Pt6 cluster on Pt(111), lowest form found, unreacted with the surface
functional: PBEsol
remark: the same calculation in r2SCAN+rVV10 missed its lab check; a larger cell may hold a lower, longer shape; the program warned about an electronic state
binding energy per atom against free atoms (positive if bound): 5.68 eV

GaN (No. 186), ordered alloy with In on 1 of 2 Ga sites, wurtzite structure, neutral GaInN2 cell of symmetry P3m1, In fills whole (0001) planes, in tension along [0001], other stresses relaxed
functional: r2SCAN
strain energy (at 15% tensile strain): 221.9 meV/atom
strain energy (at 16.2% tensile strain): 252.0 meV/atom
strain energy (at 17.5% tensile strain): 281.2 meV/atom

mono-H-terminated Si(111), one H per top-layer Si, etch step (*Si)GeI3 + H(g) → *Si• + GeHI3(g) (H• breaking the last Ge-Si back bond, from the Ge side), 1.15 nm² cell
functional: transition-state theory on HSE06-D3(BJ)//r2SCAN+rVV10 with a CCSD(T) cluster correction
remark: this method missed its lab check on barriers; semilocal DFT tends to lower or remove radicals' barriers
log10 of the rate of crossing the barrier in s⁻¹ (from the gas at 1 Torr, per free site, 25 °C): -0.8
log10 of the rate of crossing the barrier in s⁻¹ (from the gas at 1 Torr, per free site, 250 °C): 1.8
log10 of the rate of crossing the barrier in s⁻¹ (from the gas at 1 Torr, per free site, 600 °C): 3.3

reaction of SiH2(NH2)-NHSiH3 (H-rich nitride or polysilazane model cluster) with liquid water to break the Si–N bond with the aid of H3PO4, 3 further explicit waters, etchant at 1 mol/L, an alternative to the lowest path found, associative path
functional: ωB97M-V/SMD//B3LYP-D4
remark: this method missed its lab check; rough, as a constrained structure stands in for a saddle; ωB97M-V's Si-N barriers are far below those from measured etch rates
Gibbs energy barrier at 25 °C (largest rise from the reactants or any minimum reached first): 29.5 kJ/mol

gas-phase ion-pair formation e⁻ + GaH2(OSiMe3) → GaH(OSiMe3)⁺ (rearranged) + H⁻ + e⁻
functional: CCSD(T)//ωB97X-D3(BJ)
remark: not checked against measurements
thermochemical threshold energy at 0 K: 9.49 eV

unmodified HfO2(-111) in the monoclinic phase, ordered monolayer of the amine C8H19N (R-NH2 → RNH2*, R = octyl), 4.58 molecules per nm², 2 per cell
functional: rev-vdW-DF2
number of gauche bonds in the tails: 0 per cell
mean number of bonds to the surface: 1 per molecule
mean bond length from the molecule's N to the surface's Hf: 2.42 Å

polar Pca2₁ ZrO2 containing Ba on 6.25% of cation sites together with compensating O-site vacancies on 3.12% of O sites, stress-free, one quasi-random Zr30Ba2O62 cell
functional: PBEsol
remark: not checked against measurements
mean optical permittivity: 5.43

bare α-quartz SiO2(0001), closed by siloxane bridges, recoil ejection of O from the surface, kick 25° from the outward normal at a random open azimuth to the O atom, which has 2 O-Si bonds to the surface and is outermost, 1.44 nm² cell at 0 K, one trajectory after a recoil of 11.57 eV
functional: r2SCAN molecular dynamics
kinetic energy of the O along the normal (at 5.47 fs): 7.50 eV
kinetic energy of the O along the normal (at 11.01 fs): 4.11 eV
kinetic energy of the O along the normal (at 20.35 fs): 1.55 eV
kinetic energy of the O along the normal (at 33.13 fs): 0.95 eV
kinetic energy of the O along the normal (at 50.49 fs): 0.82 eV
kinetic energy of the O along the normal (at 66.17 fs): 0.79 eV